transition-state theory on HSE06-D3(BJ)//r2SCAN+rVV10 gives the reaction O-H* + BuCCH → O-(BuCCH·H)* (BuCCH = 1-hexyne) on amorphous SiO2 with 4.1 OH per nm² (1.45 nm² cell, gas at 10 Pa) (remark: r2SCAN+rVV10 missed its lab check on sticking probabilities; one patch of a glass that a learned potential made; the slab has a lower form) a log10 of the net rate per site in s⁻¹ at 150 °C, ignoring competing reactions of -9.3, a log10 of the net rate per site in s⁻¹ at 250 °C, ignoring competing reactions of -7.8, a log10 of the net rate per site in s⁻¹ at 350 °C, ignoring competing reactions of -6.8 and a log10 of the net rate per site in s⁻¹ at 450 °C, ignoring competing reactions of -6.1.
DFT (r2SCAN) gives an In atom (bonded to 5 O; 2.70 Å from the defect) at an O vacancy (charge 0; the missing O was bonded to 3 In and 1 Ga; nearest metals In at 1.5 Å, Ga at 1.8 Å, In at 2.6 Å, In at 2.7 Å and Ga at 3.2 Å) in amorphous InGaZnO4 with a low mass density of 5.53 g cm⁻³ (remark: such values missed their lab check, which had only other elements; a learned potential made the glass; includes a lasting rearrangement of the glass) a QCC C_Q for In-115 of -256 MHz and a quadrupolar asymmetry parameter η_Q of 0.34.
RPBE//rev-vdW-DF2 gives C2H5(ads) → C2H4(ads) + H(ads) on the Ru(10-11) surface an E_TS − E_IS, with the adsorbed reactant as initial state of 0.36 eV.